First-principles data

Calculations on Zn2InAlO5 (P6_3/mmc, #194) ((0001) in-plane biaxial strain of -1%) with PBEsol (remark: without LO-TO splitting) yield a highest optical phonon frequency at Γ of 709 cm^-1. With EAM (force field), we obtain for L12 Fe3Pt (Pm-3m) (+2% biaxial strain in the (001) plane, other dimensions held) (remark: without LO-TO splitting) a highest optical phonon frequency at Γ of 240 cm^-1. With LDA, we obtain for YGa2 (P6/mmm, #191) (uniaxial [0001] strain of +3%) (remark: without LO-TO splitting) a highest optical phonon frequency at Γ of 289 cm^-1. With PET-OMAD-S (machine-learned potential), we obtain for CuGaAl (Pmmm, #47) (remark: without LO-TO splitting) a highest optical phonon frequency at Γ of 333 cm^-1.